Simulation summary

compound  space group  case  theory  remark  indium-115 isotropic HFC constant [MHz]  ¹¹⁵In dipolar hyperfine coupling T (A∥ = A_iso + 2T) [MHz]
bixbyite In2O3  Ia-3  Mo on In's site, charge +1, spin 1, on the In site with 6 O at a mean 2.19 Å, about C2 symmetry, nucleus: In with 6 O at 2.17 to 2.26 Å, 3.82 Å from the atom with the most spin, mean of 2 alike  r2SCAN on HSE06 geometries  the isotropic part lacks core polarization  24.1  0.75